Calculated properties

| Formula | Case | Theory | Remark | Result |
|---|---|---|---|---|
| reaction MoF* → Mo* + F* on Mo(321) precovered with 5.4 F per nm² | 1.11 nm² cell | harmonic transition-state theory on rev-vdW-DF2 | this method missed its lab check on clean surfaces' barriers; the layer rearranges into a higher form than its reference, and a lower one may exist; may be too fast, as any rise to the separated fragments isn't counted | log10 of the forward rate constant in s⁻¹ (200 °C) 5.5; log10 of the forward rate constant in s⁻¹ (300 °C) 6.7; log10 of the forward rate constant in s⁻¹ (400 °C) 7.5 |
| reaction Ru(cymene)* → Ru(cyclo[C(C(CH3)2)CHCHC(CH3)CHCH])* + H* on Ru(0001) | cymene: p-cymene | harmonic transition-state theory on optB88-vdW//rev-vdW-DF2 | the same calculation in rev-vdW-DF2 missed its lab check on barriers | log10 of the forward rate constant in s⁻¹ (200 °C) 4.0; log10 of the forward rate constant in s⁻¹ (300 °C) 5.6; log10 of the forward rate constant in s⁻¹ (400 °C) 6.8; log10 of the backward rate constant in s⁻¹ (300 °C, per site at unit coverages) 2.9 |